Cs2CaZn2S4 (C2/m) by r2SCAN meta-GGA -> electron effective mass 0.32 m₀
Ag3InP2O8 (C2/m, #12), (001) in-plane biaxial strain of +3% by DFT-LDA -> electron effective mass 0.41 m₀
Sc3GaAl4N8 (Cm, #8), (010) in-plane biaxial strain of -2% by GGA-PBEsol -> electron effective mass 0.34 m₀
orthorhombic Ba2In2O5, +2% strain applied along the [010] axis by GGA-PBEsol -> electron effective mass 0.25 m₀
InAl2Ga2Sb5 (Cc, #9) by r2SCAN meta-GGA -> electron effective mass 0.05 m₀
AgC2N3 (Pnma, #62), under an applied pressure of 2 GPa by r2SCAN meta-GGA (remark: doubtful) -> electron effective mass 0.71 m₀
Ba2BiSbO2Te3 (Cm, #8) by r2SCAN meta-GGA (remark: doubtful) -> electron effective mass 0.28 m₀
Cr2Se2ClI (Pmm2) by r2SCAN meta-GGA (remark: doubtful) -> electron effective mass 0.58 m₀
MgAg2SiS2Se2 (C2, #5) by MS0 -> electron effective mass 0.21 m₀
LiLuPdGe (F-43m, #216) by HSEsol -> electron effective mass 0.30 m₀
Sr2NiPtO6 (P-3m1, #164) by GGA-PBEsol -> electron effective mass 1.20 m₀
MgCdCl2 (C2/m, #12) by vdW-DF-C09 (remark: doubtful: the gap is so narrow that the bands may be inverted) -> electron effective mass 0.18 m₀
BaPb3O4 (P-62c, #190) by WC -> electron effective mass 0.30 m₀
CsHgAs3O6 (R3, #146) by GGA-PBEsol (remark: doubtful: two programs disagree under PBEsol) -> electron effective mass 1.00 m₀
SrO2 (Pnma, #62), (010) in-plane biaxial strain of +1.5% by GGA-PBEsol (remark: doubtful: the k-points may have missed a band edge, or a crossing of bands) -> electron effective mass 1.11 m₀
RbAgHgSe2 (I-4m2, #119) by r2SCAN meta-GGA -> electron effective mass 0.12 m₀